Simulation summary

At the r2SCAN level, bulk CdTe (F-43m) in which 6.25% of the tellurium sites are occupied by chlorine (impurity density 9.0×10²⁰ cm⁻³) (periodically repeated neutral dopants, r2SCAN+rVV10 lattice constants of the pristine host, site symmetry -43m) (remark: not checked against measurements) shows a mean NN distance d_NN of Cl of 2.805 angstrom, a Cl displacement from the substitutional site of 0.00 angstrom and a ⟨d_NN⟩ of the replaced atom in the pure host of 2.822 angstrom.
According to r²SCAN on r²SCAN+rVV10 geometries, a B atom (bonded to 3 H, and to N and 2 Ti of the surface) of intact adsorbed BH3 on bare TiN (100) substrate (θ = 0.86 nm⁻²) has a ground-state QTAIM charge of B of 1.84 e, a Bader charge of B with the core hole (hole charge included) of 0.22 e and a Bader electron gain ΔN of the adsorbate in response to core ionization (overestimates the transferred charge) of 0.89.
According to r²SCAN on HSE06 geometries, the Al_Si–Al_Si complex in zircon-type HfSiO4 (charge -1, spin 1/2, about Cs symmetry, nucleus: Hf with 8 O at 2.09 to 2.33 Å, 2.33 Å from the atom with the most spin) (remark: this charge is never the stable one; the isotropic part lacks core polarization) has an isotropic hyperfine coupling constant of ¹⁷⁷Hf of -9.41 MHz and a ¹⁷⁷Hf anisotropic hyperfine parameter b (A∥ = a + 2b) of -0.46 MHz.
According to HSE06, V_O + H near the interface of a-La2O3 on a-SiO2 (1.8 angstroms inside the La2O3 (amorphous) from interface 1) (remark: one site in one model; a metastable level; the glass itself may hold the carrier; the passivant doesn't stay bonded at the defect; a nearby site is lower; a lower state of another sort isn't counted; includes a wider rearrangement of the stack; an unsure charge correction; this method missed its lab check) has an ε(+3/+2) − E_VBM, a-La2O3 of 4.48 eV.
At the r2SCAN level, an O atom (bonded to 3 Ga; 2.80 Å from the defect) at an O vacancy holding one H (charge +1; as H on metal; the missing O was bonded to 3 Ga; nearest metals Ga at 1.8 Å, Ga at 2.0 Å, Ga at 2.5 Å, Ga at 3.4 Å and In at 3.6 Å) in amorphous In-Ga-Zn oxide (In:Ga:Zn = 1:4:1) (remark: not checked against measurements; a learned potential made the glass; without the cell's charged background, about 0.2 eV higher per unit of positive charge; with the core hole its sign may differ) shows an initial-state contribution to the O 1s binding energy shift from the average over O atoms in the defect-free film of 0.38 eV and an initial-state chemical shift of the O 1s XPS binding energy from the same atom's defect-free value of 0.20 eV.
At the r²SCAN-D4//ωB97X-D3(BJ) level, the gas-phase abstraction reaction of MoF6 with GeH3 to give MoF5 and GeH3F (remark: the same calculation in ωB97M-V missed its lab check on transition metals' reaction enthalpies) shows a H(products) − H(reactants) at 298 K of -107.6 kJ/mol.
According to r²SCAN+rVV10, a C atom (in a molecule with no bond to the surface; bonded to 2 H, C and As; one of 3 alike) of intact adsorbed AsEt3 on α-cristobalite SiO2(101) with 4.9 Q³ silanols/nm² (θ = 0.61 nm⁻²) has a r(C-H) of 1.09 angstrom, a C–C bond length of 1.52 angstrom, a r(C-As) of 1.97 angstrom and a z coordinate relative to the highest non-hydrogen atom of the slab without adsorbate of 2.8 angstrom.
According to r2SCAN, an extra Sb atom in amorphous SiBCN with 8% H (mean over cells' lowest sites) (remark: not checked against measurements; the glass is a bond-switching model; the guest binds to a flaw of the glass in some cells; inside a band) has a transition level ε(+4/+3) measured from the VBM of -1.37 eV.
According to DD-r²SCAN, the V_Si–Se_Si complex in Si (lowest-energy structure taken separately for each charge) (remark: the spin is unsure) has a transition level ε(+1/0) measured from the VBM of 0.51 eV, a rate of change with pressure of E_T − E_V for the (+1/0) level of 5 meV/GPa and a pressure derivative of the (+1/0) level depth below the conduction-band minimum of -22 meV/GPa.
At the PBEsol ΔSCF on r²SCAN+rVV10 geometries level, a surface Zn atom (bonded to 3 O, and to Cl of the adsorbate; 1.4 Å below the adsorbate-free surface's top heavy atom; Zn-O 1.95 to 1.97 Å, Zn-adsorbate Cl 2.44 Å) beside intact adsorbed HfCl4 on ZnO(0001) (wurtzite, hydroxylated, 5.6 bridging OH/nm²) (θ = 0.92 nm⁻²) (remark: its lab check passed, but had no case like this; the slab has an unscreened polarization field; the slab's own field lowers the top's lines by roughly 0.2 eV against the substrate's; a bond of the surface opens) shows a Zn 2p3/2 CLS relative to the substrate component of 0.67 eV.
At the r²SCAN+rVV10 level, Zr-doped wurtzite AlN with Zr on 6.25% of cation sites and charge-compensating vacancies on 2.08% of cation sites ((0001) film, in-plane biaxial strain 0%, a single quasi-random Al44Zr3N48 configuration, best (lowest) unconstrained path found for reversing P in 48 f.u.) (remark: not checked against measurements) shows a ferroelectric switching energy barrier of 81.0 meV per formula unit.
At the PBEsol ΔSCF on r²SCAN+rVV10 geometries level, a C atom (in C4H10Al; bonded to 2 H, C and Al; one of 2 alike) of reacted AlEt3 (split into C4H10AlCl (with Cl from the slab, with no bond to the surface) and C2H5 (on Si)) on Si0.5Ge0.5(100)-(2×1):Cl with one Cl per dimer atom (θ = 0.82 nm⁻²) (remark: its lab check passed, but had no case like this; one random arrangement of the alloy; other products may be lower) shows a C 1s core-level binding energy (CLBE, from the surface's pre-adsorption vacuum level, aligned to one measured peak) of 288.48 eV.